1. Ir2AgRu4 (No. 44), 6 GPa: r²SCAN longest distance from Ag to its first shell of neighbours 2.815 Å, change in volume -2.056 %
2. Ag4C4N4Te3S (No. 6), ε_biax = +1.5% in the (001) plane: PBEsol longest distance from Ag to its first shell of neighbours 2.177 Å, strain normal to the (001) plane 0.048 %
3. Ag9Cu (No. 12), ε_[001] = -1%, uniaxial: r²SCAN longest distance from Ag to its first shell of neighbours 2.977 Å, mean transverse strain 0.361 %
4. W2CoAg (No. 25), 4 GPa: r²SCAN longest distance from Ag to its first shell of neighbours 2.852 Å, change in volume -1.573 %
5. Ag2Zn2AlGaSe6 (No. 1), ε_[010] = -3%, uniaxial: HSE06 longest distance from Ag to its first shell of neighbours 2.655 Å, mean transverse strain 1.009 %
6. CuAgC4N6 (No. 38), ε_biax = +1% in the (001) plane: r²SCAN longest distance from Ag to its first shell of neighbours 2.034 Å
7. Ag2Cu2AlInGa2Se4Te4 (C2), +2% biaxial strain in the (100) plane: r²SCAN longest distance from Ag to its first shell of neighbours 2.782 Å, strain normal to the (100) plane -1.504 %
8. AgIn5 (Cmmm), -0.8% biaxial strain in the (100) plane: r²SCAN longest distance from Ag to its first shell of neighbours 3.224 Å, strain normal to the (100) plane 0.982 %